Q: What does r2SCAN give for tetragonal La2Pd2PBiO2 [P4mm]?
A: The single-crystal elastic constant C33 is 78.40 GPa, the single-crystal elastic constant C44 is 31.07 GPa, the Poisson's ratio (Voigt–Reuss–Hill average) is 0.319, the v_L (polycrystal) is 3.890 km s⁻¹, the polycrystalline transverse sound velocity is 2.005 km s⁻¹ and the elastic Debye temperature θ_D is 247.1 K.

Q: What does HSE06 give for tetragonal TiMoZn4 [P4/mmm]?
A: The single-crystal elastic constant C33 is 161.0 GPa, the single-crystal elastic constant C44 is 97.30 GPa, the Poisson's ratio (Voigt–Reuss–Hill average) is 0.301, the v_L (polycrystal) is 5.063 km s⁻¹, the polycrystalline transverse sound velocity is 2.703 km s⁻¹ and the elastic Debye temperature θ_D is 366.3 K.

Q: What does r2SCAN give for rhombohedral ordered Sn0.5Ge0.2Si0.3 [R3m]?
A: The single-crystal elastic constant C33 is 120.2 GPa, the single-crystal elastic constant C44 is 31.54 GPa, the Poisson's ratio (Voigt–Reuss–Hill average) is 0.265, the Vickers hardness (empirical model) is 4.662 GPa, the v_L (polycrystal) is 4.445 km s⁻¹ and the polycrystalline transverse sound velocity is 2.512 km s⁻¹.

Task: estimate the PBEsol result for hexagonal Sc3Pb [P63/mmc].
Answer: single-crystal elastic constant C33 117.5 GPa, single-crystal elastic constant C44 43.86 GPa, Poisson's ratio (Voigt–Reuss–Hill average) 0.289, v_L (polycrystal) 4.242 km s⁻¹, polycrystalline transverse sound velocity 2.310 km s⁻¹ and elastic Debye temperature θ_D 270.8 K

Q: What does PBEsol give for SrMgAu2Sn2 [P-3m1]?
A: The single-crystal elastic constant C33 is 71.63 GPa, the single-crystal elastic constant C44 is 13.09 GPa, the Poisson's ratio (Voigt–Reuss–Hill average) is 0.351, the v_L (polycrystal) is 3.202 km s⁻¹, the polycrystalline transverse sound velocity is 1.532 km s⁻¹ and the elastic Debye temperature θ_D is 179.3 K.

Task: estimate the PBEsol result for La5YAu4Cd2 [I4mm].
Answer: single-crystal elastic constant C33 78.88 GPa, single-crystal elastic constant C44 21.01 GPa, Poisson's ratio (Voigt–Reuss–Hill average) 0.374, v_L (polycrystal) 3.092 km s⁻¹, polycrystalline transverse sound velocity 1.387 km s⁻¹ and elastic Debye temperature θ_D 157.0 K

Q: What does GFN1-xTB (tight binding) give for trigonal Ge3Si2C [P3m1]?
A: The single-crystal elastic constant C33 is 165.9 GPa, the single-crystal elastic constant C44 is 31.03 GPa, the Poisson's ratio (Voigt–Reuss–Hill average) is 0.402, the Vickers hardness (empirical model) is 2.720 GPa, the v_L (polycrystal) is 5.248 km s⁻¹ and the polycrystalline transverse sound velocity is 2.127 km s⁻¹.

Task: estimate the PBEsol result for trigonal SrSc2TiO6 [P-3m1].
Answer: single-crystal elastic constant C33 250.8 GPa, single-crystal elastic constant C44 40.48 GPa, Poisson's ratio (Voigt–Reuss–Hill average) 0.377, v_L (polycrystal) 7.019 km s⁻¹, polycrystalline transverse sound velocity 3.121 km s⁻¹ and elastic Debye temperature θ_D 447.6 K

Experimentally, B (phase not stated) at ambient pressure has a Poisson's ratio of 0.2, a longitudinal speed of sound of 14.2 km/s (ceramic, ultrasonic velocity), a transverse speed of sound of 9 km/s and a Debye temperature of 1220 K.
Task: estimate the PBEsol result for alpha-B [R-3m] (at 7.5 GPa).
Answer: single-crystal elastic constant C33 656.4 GPa, single-crystal elastic constant C44 210.5 GPa, Poisson's ratio (Voigt–Reuss–Hill average) 0.160, v_L (polycrystal) 14.38 km s⁻¹, polycrystalline transverse sound velocity 9.152 km s⁻¹ and elastic Debye temperature θ_D 1571 K

Task: estimate the PBEsol result for trigonal TaTi3Sb2P2 [P3m1].
Answer: single-crystal elastic constant C33 207.3 GPa, single-crystal elastic constant C44 128.9 GPa, Poisson's ratio (Voigt–Reuss–Hill average) 0.248, v_L (polycrystal) 5.713 km s⁻¹, polycrystalline transverse sound velocity 3.305 km s⁻¹ and elastic Debye temperature θ_D 419.6 K

Task: estimate the PBEsol result for rhombohedral Ta2ZrWC3 [R3m].
Answer: single-crystal elastic constant C33 486.1 GPa, single-crystal elastic constant C44 93.39 GPa, Poisson's ratio (Voigt–Reuss–Hill average) 0.309, v_L (polycrystal) 5.902 km s⁻¹, polycrystalline transverse sound velocity 3.105 km s⁻¹ and elastic Debye temperature θ_D 447.7 K

Q: What does PBEsol give for rhombohedral InGa2BSb4 [R3m]?
A: The single-crystal elastic constant C33 is 121.5 GPa, the single-crystal elastic constant C44 is 26.65 GPa, the Poisson's ratio (Voigt–Reuss–Hill average) is 0.274, the Vickers hardness (empirical model) is 4.412 GPa, the v_L (polycrystal) is 4.046 km s⁻¹ and the polycrystalline transverse sound velocity is 2.256 km s⁻¹.